When MnAs$_{2}$S$_{4}$ (C2/m) is calculated with r2SCAN+rVV10 (remark: without scattering by spins), the a-axis lattice thermal conductivity at 300 K (r2SCAN, phonon BTE) is 1.76 W/mK, the b-axis lattice thermal conductivity at 300 K from the Boltzmann transport equation with r2SCAN is 4.00 W/mK, the c-axis lattice thermal conductivity at 300 K from the Boltzmann transport equation with r2SCAN is 0.90 W/mK, the average LTC at 300 K excluding isotope scattering, from r2SCAN Boltzmann transport calculations is 2.15 W/mK and the LTC in the direction of easiest heat flow at 300 K from the phonon Boltzmann equation at the r2SCAN level is 4.00 W/mK.
When ZnAlON (Pmc2$_{1}$) is calculated with r²SCAN, the a-axis lattice thermal conductivity at 300 K (r2SCAN, phonon BTE) is 40.43 W/mK, the b-axis lattice thermal conductivity at 300 K from the Boltzmann transport equation with r2SCAN is 25.59 W/mK, the c-axis lattice thermal conductivity at 300 K from the Boltzmann transport equation with r2SCAN is 27.64 W/mK, the phonon mean free path at 50% cumulative lattice thermal conductivity at 300 K (BTE, r2SCAN) is 205.4 nm, the average LTC at 300 K excluding isotope scattering, from r2SCAN Boltzmann transport calculations is 32.51 W/mK and the four-phonon scattering rate of heat-carrying phonons normalized to their total rate at 300 K (Boltzmann equation, r2SCAN functional) is 7.6 %.